| Crystal | Symmetry | System | Functional | Remark | Result | experiment |
|---|---|---|---|---|---|---|
| Pb₅S₂I₆ | C2/m | 2D slab, 2L | r²SCAN+rVV10 | - | electron band mass 0.39 m_0 | - |
| KBaSb | P31m | V(K)×, simulation box of 27 atoms | r2SCAN meta-GGA | doubtful: the moment doesn't fit the electron count, so bands are partly filled on this k-mesh | net μ_spin per cell 0.739 μB; largest atomic spin magnetic moment 0.263 μB | - |
| NiBi₂O₆ | Pnnm | V(Ni)×, 36-atom simulation cell, with respect to the elemental phases | DFT (PBEsol) | - | formation energy 5.6 eV | - |
| V₂RhC | P6₃/mmc | Vac(Rh)×, 32-atom simulation cell, with respect to the elemental phases | DFT-LDA | doubtful: it includes the strain energy of another functional's geometry | formation energy 3.2 eV | - |
| NiPt | C2/m | Zn(Ni) (next to 4 Ni and 8 Pt), substitution level 1/16 | r2SCAN meta-GGA | - | substitutional energy -0.8 eV | - |
| rutile SnO₂ | - | Cd(Sn), substitution level 1/8 | DSH | doubtful: the moment doesn't fit the electron count, so bands are partly filled on this k-mesh | theoretical largest energy gap near the Fermi level 1.887 eV; theoretical energy gap between occupied and unoccupied states 0.000 eV; net μ_spin per cell 1 μB; largest atomic spin magnetic moment 0.249 μB | SnO2 (P42/mnm): band gap = 3.6 eV (n-type) |
| Ti₂Pd₂Sn | R3̄m | (101̄1)-oriented surface, 11.1 Å thick layer | HSE06 hybrid DFT | - | D(E) averaged from about 0.2 eV below to about 0.2 eV above E_F 0.290 states/eV per atom; spin polarization near the Fermi level 59.27 %; largest atomic spin magnetic moment 1.421 μB | - |
| Cr₂MoVN₄ | P6̄m2 | (112̄0)-oriented surface, 4.1 Å thick layer | r2SCAN meta-GGA | doubtful: the run may have ended in a false, metastable or unconverged electronic or spin state | spin polarization near the Fermi level 30.70 % | - |
| NbAsSe₅ | P2₁/m | 2D slab, 1L | v2-sregTM | - | workfunction 4.8 eV | - |
| InSb₂AlAs₄ | I4̄ | - | DFT (PBEsol) | - | V/N 29 Å^3/atom | - |
| ScAsTe | - | (010) film, about 8 Å thick (on the ordered crystal's own axes), with P for the outermost As | HSEsol | - | ionization potential 4.7 eV | - |
| Nb₅Cr | Cmmm | Zr(Nb) (site 2 of 3), doped with 10% zirconium | r2SCAN meta-GGA | - | D(E) averaged from about 0.4 eV below to about 0.4 eV above E_F 1.244 states/eV per atom | - |
| ordered Sn₀.₈Ge₀.₂Se₂ | P3̄m1 | - | HSE06+D3(BJ) | - | theoretical largest energy gap near the Fermi level 0.659 eV; theoretical energy gap between occupied and unoccupied states 0.659 eV | - |
| Fe2Co3Pd | P3m1 | - | EAM (force field) | - | Hill shear modulus 47.90 GPa; VRH-averaged elastic modulus E 130.4 GPa; elastic tensor component C11 222.2 GPa; elastic tensor component C12 149.5 GPa; elastic tensor component C13 98.49 GPa; elastic tensor component C33 270.0 GPa | - |
| Mg2SeTe | R3m | (11-20) surface, 10.9 Å film | r2SCAN meta-GGA | - | ionization potential 6.0 eV | - |
| Sr₂GaSbP | P2₁/m | (010)-oriented surface, 4.4 Å thick layer | DFT-LDA | - | conduction band minimum below the vacuum level 3.2 eV | - |
| In2AlN3 | P3m1 | neutral Al vacancy (site 1 of 2), 36-atom cell | r2SCAN meta-GGA | - | net μ_spin per cell 3.002 μB; largest atomic spin magnetic moment 0.542 μB | - |
| MgF₂ | - | (110) slab, ca. 10 Å thick, outermost fluorine exchanged for bromine | DFT-LDA | - | conduction band minimum below the vacuum level 4.1 eV | - |
| W₂MoGe₂Si₄ | I4mm | V(Mo)×, 36-atom simulation cell, with respect to the elemental phases | PET-OMAD-S (machine-learned potential) | - | formation energy 3.6 eV | - |
| rhombohedral NaN₃ | - | (101̄0)-oriented surface, 7.4 Å thick layer | rev-vdW-DF2 | doubtful: it includes the strain energy of another functional's geometry | surface formation energy 0.5 J m⁻² | - |
| wurtzite BeO | P6₃mc | P(O), doped with 2.78% phosphorus | HSE06 hybrid DFT | - | theoretical largest energy gap near the Fermi level 5.270 eV; theoretical energy gap between occupied and unoccupied states 0.000 eV; net μ_spin per cell 1 μB; largest atomic spin magnetic moment 0.346 μB | undoped BeO (P63mc): band gap = 10.6 eV |
| Ti₅Si₃ | I4/mcm | - | rev-vdW-DF2 | - | D(E) averaged from about 0.4 eV below to about 0.4 eV above E_F 1.065 states/eV per atom | - |
| Mo3W5N8 | C2/m | - | HSE06 hybrid DFT | - | theoretical band gap E_g 0.0 eV | - |
| Ag₂CuSbSe₄ | I4̄2m | (100)-oriented surface, 11.5 Å thick layer | MACE-MPA-0 (machine-learned potential) | - | surface formation energy 0.4 J m⁻² | - |